- AlCuY2 [Amm2]: DFT (r2SCAN) field gradient Vzz (Cu) 6.12 ×10²¹ V/m², field gradient's asymmetry (Cu) 0.24, quadrupole coupling size (Cu) 32.6 MHz, highest NQR line (Cu) 16.4 MHz, field gradient Vzz (Al) 2.83 ×10²¹ V/m², field gradient's asymmetry (Al) 0.06
- AuPtNi2 [P4/mmm]: DFT (r2SCAN) field gradient Vzz (Au) 6.40 ×10²¹ V/m², field gradient's asymmetry (Au) 0.00, quadrupole coupling size (Au) 84.7 MHz, highest NQR line (Au) 42.4 MHz
- NbIrSr2O6 [C2/m]: DFT (r2SCAN) field gradient Vzz (Ir) -0.64 ×10²¹ V/m², field gradient's asymmetry (Ir) 0.39
- PtPdMg [P63/mmc]: DFT (r2SCAN) field gradient Vzz (Pt) -6.79 ×10²¹ V/m², field gradient's asymmetry (Pt) 0.00
- SnCoSc4 [C2/c]: DFT (r2SCAN) field gradient Vzz (Co) -1.04 ×10²¹ V/m², field gradient's asymmetry (Co) 0.78, quadrupole coupling size (Co) 10.5 MHz, highest NQR line (Co) 2.11 MHz, field gradient Vzz (Sn) 13.3 ×10²¹ V/m², field gradient's asymmetry (Sn) 0.23
- IrCr3B3 [Cmcm]: DFT (r2SCAN) field gradient Vzz (Ir) 27.0 ×10²¹ V/m², field gradient's asymmetry (Ir) 0.63, quadrupole coupling size (Ir) 532 MHz, highest NQR line (Ir) 283 MHz
- InY3S [Cmcm]: r²SCAN+rVV10 field gradient Vzz (In) 14.0 ×10²¹ V/m², field gradient's asymmetry (In) 0.47, quadrupole coupling size (In) 261 MHz, highest NQR line (In) 42.7 MHz, field gradient Vzz (S) 1.46 ×10²¹ V/m², field gradient's asymmetry (S) 0.57
- IrFeRbO6 [C2]: r²SCAN+U field gradient Vzz (Ir) -20.2 ×10²¹ V/m², field gradient's asymmetry (Ir) 0.91, quadrupole coupling size (Ir) 399 MHz, highest NQR line (Ir) 226 MHz